H-terminated Si(111) (one H per top Si atom) with 0.9 HCl per nm² adsorbed, 1.15 nm² surface cell; rev-vdW-DF2//r2SCAN+rVV10 (remark: a rebuilt layer, which a real surface needn't reach; r2SCAN+rVV10 missed its lab check on level shifts); shift of the vacuum level from the unmodified surface, relative to the potential deep in the slab 0.31 eV
restructured a-Al2O3 with OH groups after adsorption of 0.9 HF molecules per nm², 1.11 nm² surface cell; r2SCAN+rVV10 (remark: a rebuilt layer, which a real surface needn't reach; one patch of a glass that a learned potential made); shift of the vacuum level from the unmodified surface, relative to the potential deep in the slab 0.08 eV
hydroxylated m-HfO2(-111) (2.3 terminal and 2.3 bridging OH nm⁻²) after exchange of 3.1 OH nm⁻² for Br, 1.31 nm² surface cell; RPBE//r2SCAN+rVV10; shift of the vacuum level from the unmodified surface, relative to the potential deep in the slab 0.74 eV
initially clean (100) surface of MgO after 2.8 O per nm² have each been replaced by 2 Cl, 1.41 nm² surface cell; RPBE//r2SCAN+rVV10 (remark: a rebuilt layer, which a real surface needn't reach); shift of the vacuum level from the unmodified surface, relative to the potential deep in the slab 2.31 eV
HF-modified wurtzite ZnO(10-10) (6.0 molecules/nm² adsorbed on the clean surface), 1.34 nm² surface cell; HSE06//r2SCAN+rVV10 (remark: a rebuilt layer, which a real surface needn't reach); shift of the vacuum level from the unmodified surface, relative to the potential deep in the slab 0.96 eV
restructured hexagonal La2O3(0001) surface, hydroxylated with OH groups, onto which 3.3 HF per nm² have been adsorbed, 1.20 nm² surface cell; rev-vdW-DF2//r2SCAN+rVV10 (remark: a rebuilt layer, which a real surface needn't reach); shift of the vacuum level from the unmodified surface, relative to the potential deep in the slab 0.36 eV
AlN(10-10), with one OH on each top Al and one H on each top N, after adsorbing 1.1 HCl per nm², 0.93 nm² surface cell; RPBE//r2SCAN+rVV10 (remark: the starting surface has a lower form); shift of the vacuum level from the unmodified surface, relative to the potential deep in the slab 0.36 eV
Si0.5Ge0.5(100)-(2×1), with one Cl on each dimer atom, after replacing 1.6 Cl per nm² by F, 1.23 nm² cell; rev-vdW-DF2//r2SCAN+rVV10 (remark: one random arrangement of the alloy; r2SCAN+rVV10 missed its lab check on level shifts); shift of the vacuum level from the unmodified surface, relative to the potential deep in the slab 0.14 eV
α-cristobalite SiO2(101) precovered with 4.9 F/nm², with a further 2.5 HF/nm² adsorbed, 1.63 nm² surface cell; HSE06//r2SCAN+rVV10 (remark: a rebuilt layer, which a real surface needn't reach); shift of the vacuum level from the unmodified surface, relative to the potential deep in the slab 0.12 eV
originally adsorbate-free (101) facet of anatase TiO2 after an uptake of 3.4 HCl per nm², 1.16 nm² surface cell; rev-vdW-DF2//r2SCAN+rVV10; shift of the vacuum level from the unmodified surface, relative to the potential deep in the slab 0.58 eV
surface obtained from the bare (111) face of bixbyite-structured In2O3 by exchanging 6.8 O per nm² for 2 F apiece, 1.78 nm² surface cell; r2SCAN+rVV10 (remark: a rebuilt layer, which a real surface needn't reach); shift of the vacuum level from the unmodified surface, relative to the potential deep in the slab 0.81 eV
amorphous InGaZnO4 with 0.9 S-for-O substitutions per nm² on its originally clean surface, 1.16 nm² surface cell; r2SCAN+rVV10 (remark: one patch of a glass that a learned potential made); shift of the vacuum level from the unmodified surface, relative to the potential deep in the slab 0.09 eV